Computed values

| Formula | Symmetry | Functional | Formation energy per atom [eV/atom] |
|---|---|---|---|
| BaCdOS | P63mc | SevenNet-l3i5 (machine-learned potential) | -1.67 |